Computed values

rev-vdW-DF2 run on CH3O on Cl-precovered Mo(110) (5.3 Cl/nm²), 1.12 nm² cell finished: shortest interfacial O–Mo bond, adsorbate O to surface Mo = 2.10 Å, d(C–H) in the adsorbate = 1.10 Å, d(C–O) in the adsorbate = 1.44 Å